Calculated properties

the gas-phase protolysis Ta(CH3)3Cl2 + HCl → Ta(CH3)2Cl3 + CH4 by ωB97X-D3(BJ) -> new Ta–Cl bond length in the first product 2.32 Å, Ta–Cl Mayer bond order in the first product (new bond) 1.13, Ta Hirshfeld charge (first product) 0.65 e, H-C bond length in the second product (bond formed by the reaction) 1.10 Å, second-product Mayer bond order for the newly created H–C bond 1.00
the gas-phase ligand exchange TaH3Cp2 + AlCl3 → TaH2Cp2Cl + AlHCl2 by ωB97X-D3(BJ) -> new Ta–Cl bond length in the first product 2.49 Å, Ta–Cl Mayer bond order in the first product (new bond) 0.84, Ta Hirshfeld charge (first product) 0.35 e, Al-H bond length in the second product (bond formed by the reaction) 1.56 Å, second-product Mayer bond order for the newly created Al–H bond 0.96, Hirshfeld charge at the Al center of the second product 0.54 e